Calculated properties

At the GGA-PBEsol level, β-tin Si (I41/amd) (+1.5% uniaxial deformation along [110]) shows a unit cell dimension a of 4.803 angstrom, a c lattice constant of 2.625 angstrom, a density of 3.082 g/cm3, a mean NN distance of 2.489 angstrom, a shortest Si–neighbor distance in the first coordination shell of 2.489 angstrom and a longest Si–neighbour distance in the first coordination sphere of 2.625 angstrom. In the lab, unstrained Si (diamond type, Fd-3m) shows a density of 2.33 g/cm³.